Simulation summary

trigonal Al3Pd2 in No. 164, free-standing wire, 0.76 nm across and running along [2-1-10],, 12 atoms per unit cell, composition Al7Pd5 by PBEsol on rescaled r2SCAN geometries (remark: this method missed its lab check on elements' work functions; partly reconstructed from the ideal cut) => work function Φ 4.29 eV
MgO, Ga-for-Mg substitution (Ga_Mg), charge 0, spin 1/2, about Oh symmetry, nucleus: Mg with 6 O at 2.10 to 2.11 Å, 5.16 Å from the atom with the most spin, mean of 24 alike by HSE06 (remark: this charge is never the stable one; the isotropic part lacks core polarization) => ²⁵Mg isotropic hyperfine coupling constant -0.50 MHz, ²⁵Mg axial hyperfine parameter b (A∥ = a + 2b) -0.03 MHz